Formula & Symmetry & Case & Method & Remark & Result & measured \\
\hline
CaGe2AsP & P2/m & - & r²SCAN+rVV10 & - & V/N 21.3 Å^3/atom & - \\
MgPt$_2$Zn$_2$Ga$_2$ & #166 & - & PET-MAD-S 1.6 (machine-learned potential) & - & enthalpy of formation -0.59 eV per atom & - \\
B$_7$P$_2$As$_3$Sb$_2$ & #160 & biaxially strained by +3.6% in the (11$\bar{2}$0) plane, cell otherwise fixed & DFT (r2SCAN) & doubtful: two programs disagree under PBEsol & strain energy per atom 38.17 meV per atom & - \\
Pb$_3$CdS$_2$Se$_2$ & #166 & - & MACE-MPA-0 (machine-learned potential) & - & V/N 26.8 Å^3/atom & - \\
Hf$_2$SiAsTe$_2$ & #115 & - & HSE06+D3(BJ) & - & electronic density of states near the Fermi level (within about 0.4 eV) 0.201 states/eV per atom & - \\
Mo$_3$Al & #71 & - & hybrid DFT (HSE06) & - & calculated VBM–CBM gap 0.00 eV & Mo3Al (A15, Pm-3n): band gap = 0 eV (a metal, no gap) \\
Cu$_2$HgBr$_3$I & #1 & - & PET-OMAD-S (machine-learned potential) & - & enthalpy of formation -0.42 eV per atom & - \\
AgInSn$_2$ & #123 & shear strain of +2.25% between the [100] and [001] directions & TM & - & electronic density of states near the Fermi level (within about 0.2 eV) 0.392 states/eV per atom; mean magnitude of the group velocity on the Fermi surface 9.607 10⁵ m/s; strain energy per atom -0.409 meV per atom; shear stress τ 0.178 GPa & - \\
MgZr$_2$C & #194 & - & MACE-MPA-0 (machine-learned potential) & - & arithmetic mean of the Voigt and Reuss shear moduli 27.17 GPa; Hill-averaged Young's modulus 72.68 GPa; elastic stiffness coefficient c$_{11}$ 146.9 GPa; elastic stiffness coefficient c$_{12}$ 97.63 GPa; elastic stiffness coefficient c$_{13}$ 33.69 GPa; elastic stiffness coefficient c$_{33}$ 93.90 GPa & - \\
1T-SnSe$_2$ & - & shear strain of +3% between the [11$\bar{2}$0] and [1$\bar{1}$00] directions & rVV10 & - & lowest optical phonon frequency at Γ (imaginary shown as negative) 116.6 1/cm & - \\
tetragonal GaIn2Zr & I4/mmm & - & PET-OMAD-S (machine-learned potential) & - & arithmetic mean of the Voigt and Reuss shear moduli 58.61 GPa; Hill-averaged Young's modulus 144.5 GPa; elastic stiffness coefficient c$_{11}$ 159.4 GPa; elastic stiffness coefficient c$_{12}$ 84.94 GPa; elastic stiffness coefficient c$_{13}$ 39.21 GPa; elastic stiffness coefficient c$_{33}$ 168.8 GPa & - \\
Ni$_2$AlGe & #123 & - & DFT (PBEsol) & - & V/N 11.9 Å^3/atom & - \\
PtPd$_2$ & #63 & -1.5% uniaxial deformation along [001] & DFT (r2SCAN) & - & electronic density of states near the Fermi level (within about 0.2 eV) 1.813 states/eV per atom; strain energy per atom 0.572 meV per atom; uniaxial tensile stress (negative in compression) -1.083 GPa & - \\
Ba$_2$F$_5$ & #72 & - & PET-MAD-S 1.6 (machine-learned potential) & - & arithmetic mean of the Voigt and Reuss shear moduli 21.04 GPa; Hill-averaged Young's modulus 56.10 GPa; Poisson's ratio (Hill) 0.333; longitudinal wave speed c$_L$ in a polycrystal 4.027 km s⁻¹; transverse acoustic velocity v$_T$ in polycrystalline form 2.015 km s⁻¹; elastic Debye temperature θ$_D$ 262.1 K & - \\
Cd5NiO6 & C2/m & - & DFT (r2SCAN) & - & maximum local spin moment 1.671 Bohr magnetons & - \\
Cs4AuCuAs2 & C2/m & at 4 GPa & GLLB-SC & - & calculated direct band gap 2.090 eV & - \\
Rb$_3$AlGa$_2$Bi$_3$H$_3$ & #146 & - & DFT-LDA & doubtful: the gap is so narrow that the bands may be inverted & conduction-band effective mass 0.02 m_0 & - \\
Ag$_2$Bi$_2$S$_3$Se & #5 & - & DFT (r2SCAN) & - & lowest optical phonon frequency at Γ (imaginary shown as negative) -39.66 1/cm & - \\
TlLiMg$_3$O$_4$ & #8 & - & HISS & - & V/N 12.5 Å^3/atom & - \\
NaRhSe$_2$ & #160 & - & DFT (PBEsol) & - & calculated direct band gap 0.768 eV & - \\
Ta$_2$Pt & #129 & - & PET-OMat-S (machine-learned potential) & - & V/N 17.4 Å^3/atom & - \\
Cs2Rb2BeAs2 & R-3m & - & WC & - & largest normal-mode wavenumber at the simulation cell's Brillouin-zone center 766.1 1/cm & - \\
Rh$_5$Ge$_3$ & #65 & - & PET-OMat-S (machine-learned potential) & - & enthalpy of formation -0.40 eV per atom & - \\
Ba3SrI4Br4 & Pm & - & DFT (PBEsol) & - & longitudinal wave speed c$_L$ in a polycrystal 3.003 km s⁻¹; transverse acoustic velocity v$_T$ in polycrystalline form 1.593 km s⁻¹; elastic Debye temperature θ$_D$ 162.3 K & - \\